Computed values

Crystal  Space group  Case  Functional  Result
ordered FeSe0.5Te0.5  No. 187  (11-20)-oriented surface, film 5.8 angstroms in thickness  PBEsol  magnetic moment per atom 0.82 μ_B/atom
B2 TiZn  -  (110)-oriented surface, film 8.8 angstroms in thickness  PBEsol  mean nearest-neighbour (NN) spacing 2.690 Å; slab thickness d between the centres of the outermost atoms 7.034 Å; minimum interatomic distance 2.675 Å
ScAl5N6  No. 12  -  r²SCAN  minimum interatomic distance 1.971 Å
hcp Hf  -  (10-10)-oriented surface, film 10.9 angstroms in thickness  PBEsol  surface formation energy 2.04 J m-2